Cs4LiAgBi2 in Amm2, 2 + 2 superlattice by PET-MAD-S 1.6 (machine-learned potential) -> compression modulus 12 GPa
Ge2SnSiO8 in P1, triclinic, superlattice with 1/1 periodicity by PBEsol -> compression modulus 14 GPa
CaLaBi in Cmm2, orthorhombic, superlattice with 2/2 periodicity by PET-OMAD-S (machine-learned potential) -> compression modulus 38 GPa
CdMgZn2Se2S2 in P3m1, trigonal, superlattice with 2/2 periodicity by PET-OMat-S+D3(BJ) (machine-learned potential) -> compression modulus 59 GPa
Co2NiPtGe2Si2 in P4mm, tetragonal, superlattice with 2/2 periodicity by PET-OMat-S (machine-learned potential) -> compression modulus 168 GPa
YLuO3 in P3m1, trigonal, superlattice with 1/1 periodicity by MACE-MPA-0 (machine-learned potential) -> compression modulus 155 GPa
BaAgBi in P63/mmc, hexagonal by r2SCAN -> compression modulus 38 GPa
Pd2Fe2CoPtNi2 in Pmmm, orthorhombic, superlattice with 1/1 periodicity by MACE-MPA-0 (machine-learned potential) -> compression modulus 189 GPa
Ir4Pd3Au3 in Pmmm, 1 + 1 superlattice by MACE-MPA-0 (machine-learned potential) -> compression modulus 208 GPa
SiGeTeS3 in P2, 2 + 2 superlattice by PET-MAD-S 1.6+D3(BJ) (machine-learned potential) -> compression modulus 27 GPa
AlB2P2As in I-4m2 by SevenNet-0 (machine-learned potential) -> compression modulus 106 GPa
AlInGa2Sb4 in P3m1, trigonal, superlattice with 1/1 periodicity by PET-OMat-S (machine-learned potential) -> compression modulus 42 GPa